Calculated properties

HSE03 run on monoclinic Pt2BaSb2(110) slab (C2/m, No. 12), slab thickness = 9.5 Å finished: calculated energy gap = 0.00 eV; vs expt.: bulk Pt2BaSb2 (monoclinic variant of CaBe2Ge2 type, C2/m): band gap 0 eV (a metal, no gap)
PBEsol run on hexagonal GaPd2Sc(11-20) slab (P6_3/mmc, No. 194), slab thickness = 10.6 Å finished: calculated energy gap = 0.00 eV
HSE06 run on rhombohedral ZnMg5S5Se (R3, No. 146) finished: calculated energy gap = 4.04 eV
r2SCAN run on orthorhombic Ga3In2As3Sb2(100) slab (Imm2, No. 44), slab thickness = 4.2 Å finished: calculated energy gap = 1.52 eV